First-principles data

formula  space group  system  method  adsorption energy (Ead) of an intact H₂O molecule with the exchange-correlation functional employed [eV]
ZnGeTeO6  P312  (0001) surface  r²SCAN  -1.07
Zr₃GeO₈(001)  No. 121  -  r²SCAN  -1.18